DFT results

Formula & Space group & Case & Theory & Remark & Result \\
\hline
bare TiN(100) & - & reaction [C5H4N]* + MoO2Cl2 → Cl* + [C5H4N]MoO2Cl* at a full inhibitor layer of pyridine (bound by pyridine → C5H4N* + ½ H2; 4.5 per nm²), less one molecule per cell,, 1.78 nm² cell, gas at 10 Pa & transition-state theory on r2SCAN+rVV10 & not checked against measurements; from a constrained structure, not a true saddle; in the adsorbed product the ligand only bridges to the surface; the adsorbed precursor is ionized, so this holds only at about one per cell; the product can fall back, so it assumes a further step that takes 1 s; the top may be a constrained point on the way into the layer; with estimated vibrations & log10 of the net rate per site in s⁻¹, ignoring competing reactions (250 °C) -4.3; log10 of the net rate per site in s⁻¹, ignoring competing reactions (400 °C) -6.5; log10 of the net rate per site in s⁻¹, ignoring competing reactions (550 °C) -7.8 \\
polar orthorhombic (Pca21) HfO$_{2}$ with Ba on 3.12% of the cation sites and compensating vacancies on 1.56% of the O sites & - & (111) thin film under -2% biaxial strain, one quasirandom Hf$_{31}$BaO$_{63}$ supercell & r2SCAN+rVV10 & - & volume per cation site 32.60 Å³; mean polar displacement of the anions from their fluorite sites 0.305 Å; mean in-plane stress (positive if tensile) -8.7 GPa \\
O vacancy in the interfacial region of orthorhombic Hf$_{0.5}$Zr$_{0.5}$O$_{2}$(100) on amorphous SiO$_{2}$ & - & at a depth of 0.7 Å in amorphous SiO$_{2}$ from interface 2, with 1 Hf and 1 Si nearest neighbors & HSE06 hybrid DFT & one site in one model & net spin moment (charge state +1) 1 μB; shortest distance across the vacancy, Si-Hf (charge state +1) 4.16 Å; largest Hirshfeld spin of one atom, on Si (charge state +1) 0.61 μB \\
monoclinic HfO$_{2}$ & No. 14 & As$_{Hf}$ center, total magnetic moment 1 μB for q = 0 and 0 μB for q = -1 & HSE06 hybrid DFT & one charge is never the lowest (negative U); such values missed their lab check & relaxation energy (charge 0, from the geometry of charge -1) 0.99 eV; Huang Rhys factor (charge 0, from the geometry of charge -1) 23; effective phonon energy (charge 0, along the 0/-1 configuration coordinate) 37 meV; relaxation energy (charge -1, from the geometry of charge 0) 1.22 eV; Huang Rhys factor (charge -1, from the geometry of charge 0) 28; effective phonon energy (charge -1, along the 0/-1 configuration coordinate) 38 meV \\
Cu$_{2}$Al$_{3}$ intermetallic & No. 164 & Cu$_{Al}$ center, 1-fold Wyckoff position with site symmetry -3m. & PBEsol + dilute-defect thermodynamics with r2SCAN vibrations & not checked against measurements & log10 of the equilibrium concentration per lattice site at 400 °C (stoichiometric crystal) -2.6; log10 of the equilibrium concentration per lattice site at 400 °C (0.2 at.% excess Al) -2.6; log10 of the equilibrium concentration per lattice site at 400 °C (0.2 at.% excess Cu) -2.5 \\
N in the Σ = 5 (310) symmetric tilt boundary of fcc Rh, tilt axis [001] & - & at interstitial sites, 4.38 atoms nm⁻² of solute & r2SCAN + Landauer transport & this method missed its lab check on pure metals' clean boundaries; may not be converged & specific resistance added to the clean boundary's 0.098 fΩ m²; specific resistance 0.623 fΩ m²; mean electron reflection probability 59.5 %; Landauer conductance per area 0.9562 ×10¹⁵ S/m² \\
Sn–O bond-breaking reaction of H$_{3}$PO$_{4}$ with the Sn(OH)$_{3}$-OSn(OH)$_{2}$CH$_{3}$ cluster (Sn-oxo photoresist model) in water & - & 3 additional explicit water molecules, 1 M etchant, pathway in which the metal first binds the incoming group & ωB97M-V/SMD//B3LYP-D4 & this method missed its lab check; includes the metal's uptake of water; the metal may hold too few waters; forms with a further bridge, which can be much lower, were left out & electronic energy of the reactant complex relative to the separated reactants -123.9 kJ/mol; electronic energy of the first transition state relative to the separated reactants (Sn-O forms) -119.8 kJ/mol; electronic energy of the intermediate relative to the separated reactants (with the bond whole and a new group other than water on the metal) -176.2 kJ/mol; electronic energy of the product complex relative to the separated reactants -127.6 kJ/mol \\
the gas-phase ligand exchange Co(CH2CHCH2)(CO)3 + AlCl3 → CoCl(CO)3 + Al(CH2CHCH2)Cl2 & - & - & transition-state theory with Eckart tunneling on ωB97M-V//ωB97X-D3(BJ) (ωB97X-V for some structures) & not checked against measurements; needs a change of spin, so may be far slower; overstated, as the saddle lies below the reactants & log10 of the reaction probability per collision (100 °C, singlet path, high-pressure limit) -4.5; log10 of the reaction probability per collision (200 °C, singlet path, high-pressure limit) -4.7; log10 of the reaction probability per collision (300 °C, singlet path, high-pressure limit) -4.8; log10 of the reaction probability per collision (400 °C, singlet path, high-pressure limit) -5.0 \\
fcc Cu Σ9 (221)[1$\bar{1}$0] symmetric tilt GB & - & - & RPBE & the same calculation in r2SCAN missed its lab check & grain boundary energy 0.714 J/m² \\
amorphous In-Ga-Zn oxide (In:Ga:Zn = 3:2:1) & - & In atom (with a share of the trapped electrons; neighbours O at 2.20, 2.21, 2.30, 2.31 and 2.33 Å; nearest metal In at 2.85 Å; 4.74 Å from the defect) at interstitial H (charge -1; as a hydroxyl; nearest metals Zn at 2.6 Å, Ga at 2.6 Å, In at 2.8 Å, Ga at 2.9 Å and Zn at 3.3 Å) & LAK ΔSCF on r2SCAN geometries & not checked against measurements; a learned potential made the glass; metals trap two of the electrons, and in HSE06 such forms are almost never as stable as charge +1; includes a lasting rearrangement of the glass; without the cell's charged background, about 0.2 eV higher per unit of positive charge & core-level In 3d binding-energy shift (relative to its element's mean in the defect-free film) -0.42 eV \\
extra ruthenium atom in amorphous SiOₓ where x = 1.5 & - & net charge -1, Fermi energy at midgap, cell average over ground-state sites & PBEsol on r2SCAN geometries & not checked against measurements; the glass is a bond-switching model & solution energy (against bulk Ru) 2.25 eV; solution energy (against a free Ru atom) -5.52 eV \\
(110)-oriented 180° domain boundary in polar orthorhombic Zr$_{0.75}$Hf$_{0.25}$O$_{2}$, space group Pca2_1 & - & with the tetragonal pattern reversed and the polar layers in register, cations ordered with one Hf in each 12-atom cell & HSE06 on r2SCAN+rVV10 geometries & not checked against measurements & wall energy 194.8 mJ/m²; barrier for the whole wall to move one step (with oxygen crossing the cation plane) 56.4 mJ/m² \\